According to rev-vdW-DF2, AsCl₅ (Pmmn) has a density ρ of 2.50 g/cm³ and a ΔE vs. competing phases of 57 meV per atom.
According to r2SCAN, Zr₄O₅N₂ (P1) has a density ρ of 5.86 g/cm³, a ΔE vs. competing phases of 52 meV per atom and an atomization energy per atom of 7.31 eV/atom.
At the vdW-DF3-opt2 level, K2PdTeSe (Imm2) shows a density ρ of 4.45 g/cm³ and a ΔE vs. competing phases of 12 meV per atom.
According to r2SCAN, Cs₂AuPO₄ (C2/m) has a density ρ of 4.95 g/cm³ and an atomization energy per atom of 4.40 eV/atom.
At the r2SCAN level, Sr₂RhCd (Fm3̄m) shows a density ρ of 5.94 g/cm³, a ΔE vs. competing phases of 166 meV per atom, an atomization energy per atom of 2.68 eV/atom and a density of states at the Fermi energy of 0.63 per eV per atom.
At the r2SCAN level, AgCl (P63/mmc) shows a density ρ of 4.70 g/cm³, a ΔE vs. competing phases of 38 meV per atom and an atomization energy per atom of 2.69 eV/atom. Experiment gives AgCl (Fm-3m) a cohesive energy of 533.3 kJ/mol (enthalpy of atomisation at 298 K). Experiment gives AgCl (rock salt, Fm-3m) a density of 5.59 g/cm³.
At the r2SCAN level, Fe₃Ir (Fm3̄m) shows a density ρ of 11.76 g/cm³, a ΔE vs. competing phases of 7 meV per atom, an atomization energy per atom of 5.43 eV/atom and a density of states at the Fermi energy of 0.28 per eV per atom.
According to r²SCAN+rVV10, orthorhombic InS has a density ρ of 5.15 g/cm³ and an atomization energy per atom of 3.57 eV/atom. In the lab, it shows a density of 5.18 g/cm³.
According to r2SCAN, HfTiSnO₆ (P4₂nm) has a density ρ of 6.96 g/cm³, a ΔE vs. competing phases of 53 meV per atom and an atomization energy per atom of 6.42 eV/atom.
At the r2SCAN level, MoRe₂B₆ (P6₃/mmc) shows a density ρ of 10.81 g/cm³, a ΔE vs. competing phases of 15 meV per atom, an atomization energy per atom of 6.87 eV/atom and a density of states at the Fermi energy of 0.24 per eV per atom.
At the r²SCAN+U level, CoRh₂O₄ (P2₁/m) shows a density ρ of 7.52 g/cm³ and a ΔE vs. competing phases of 176 meV per atom.
According to r²SCAN+U, La₂MnTiO₆ (P2₁/c) has a density ρ of 6.19 g/cm³ and a ΔE vs. competing phases of -24 meV per atom.